Computed values

formula  space group  case  functional  remark  result
ScYGe$_2$  Pmmn  -  r²SCAN  -  volume 21 Å3/atom
SiC: 4H-SiC with 4 C added and 1 Si removed, in charge state −2, structure 0b1a32  -  -  Ours   (PBEsol)  -  energy relative to the starting structure -8.59 eV
Cs2AgBiBr6  Fm-3m  element: Ag, temperature: 600, vacancies: 0  PET-MAD corrected by r2SCAN+rVV10, by classical dynamics  an upper limit  log Ag tracer diffusivity (or upper bound) in the defect-free crystal at 600 K -8.04 log₁₀ of cm²/s; log₁₀ of the MD-simulated 600 K Ag ionic conductivity σ (defect-free lattice, DFT-corrected machine-learning potential, may be an upper limit) -4.08 S/cm
H3C–Si(O)(O)–O–Si(O)(O)–OH dimers at +0.5% strain  -  -  GGA-PBE  -  strain plus steric repulsion energy 0.63 eV per dimer; ionization energy 4.20 eV
AlReLi  P4/nmm  (001) facet  r2SCAN+rVV10  -  specific surface energy 0.5 J m⁻²
OsThSi  P4/nmm  -  GGA-PBE  -  heat of formation -0.7 eV per atom
TaS$_2$Br$_2$  P-1  -  r2SCAN+rVV10  -  calculated ΔE (lowest direct gap − fundamental gap, free-standing 1L) 0.02 eV; monolayer ionization potential 5.64 eV; vacuum level difference across the freestanding monolayer 0.00 eV; calculated bulk-to-monolayer band-gap widening 0.21 eV; 2D magnetization M$_{2D}$ of a freestanding layer 0 μB per nm²
Be$_2$ZnS$_3$  Imm2  -  r²SCAN  -  volume 16 Å3/atom
AgPt$_8$Mg  C2/m  (001) facet  GGA-PBE  -  specific surface energy 1.2 J m⁻²
CoLa$_2$  I4/mcm  -  r²SCAN  -  heat of formation 0.1 eV per atom
AsSeI  P6$_3$mc  -  vdW-DF3-opt2  -  magnetic moment per atom 0.0 μB per atom
SnSi4O(AsO4)6  R-3  -  DD-r2SCANH with spin-orbit coupling  -  lowest direct band-to-band transition energy minus band gap in DD-r2SCANH 0.00 eV